Formula & Symmetry & Functional & Remark & net magnetic moment μ [μ_B/atom] \\
\hline
Sc$_{2}$Pd$_{3}$Sn$_{3}$ & #193 & DFT-r2SCAN & - & 0.00 \\
Hf$_{2}$SnN$_{4}$ & #227 & r²SCAN+rVV10 & - & 0.00 \\
NaLi$_{2}$AlH$_{6}$ & #1 & DFT-r2SCAN & - & 0.00 \\
Sr$_{2}$CoNbO$_{6}$ & #225 & r²SCAN+U & - & 0.00 \\
Sr$_{3}$CdTa$_{8}$O$_{24}$ & #6 & DFT-HSE06 & - & 0.00 \\
Au$_{2}$ReCl$_{6}$ & #14 & r²SCAN+rVV10 & - & 0.00 \\
Dy$_{3}$SnC & #221 & r²SCAN+rVV10 & 4f moments left out & 0.00 \\
MgAl2Cl8 & C2/c & r²SCAN+rVV10 & - & 0.00 \\
Gd2MgMnO6 & R-3 & r²SCAN+U+rVV10 & - & 0.00 \\
CsHg$_{4}$Cl$_{5}$ & #107 & r²SCAN+rVV10 & - & 0.00 \\
Ba$_{3}$Hf$_{2}$GeO$_{9}$ & #194 & r²SCANh & - & 0.00 \\
NaAcS$_{2}$ & #194 & HSEsol & - & 0.00 \\
iron(III) oxyhydroxide & #166 & DFT-r2SCAN & - & 0.00 \\
Bi$_{2}$Mg$_{2}$Si$_{2}$O$_{9}$ & #55 & DFT-r2SCAN & - & 0.00 \\
SrAl$_{2}$Se$_{4}$ & #82 & r²SCAN+rVV10 & - & 0.00 \\
NbReOs$_{2}$ & #123 & DFT-r2SCAN & - & 0.00 \\
TlTiWO$_{5}$F & #46 & DFT-r2SCAN & - & 0.00 \\
Cs$_{3}$NiCl$_{5}$ & #12 & r²SCAN+U & - & 0.00 \\
LuHfNbO$_{6}$ & #149 & DFT-r2SCAN & - & 0.00 \\
KNaZrF6 & P312 & DFT-PBE & - & 0.00 \\
Zr$_{2}$Cu$_{3}$Al$_{3}$ & #229 & DFT-r2SCAN & - & 0.00 \\
caesium chromium tribromide & #194 & DFT-PBE & - & 0.00 \\
lithium tetrathioantimonate & #121 & r²SCANh & - & 0.00 \\
boron monophosphide & #164 & DFT-r2SCAN & - & 0.00 \\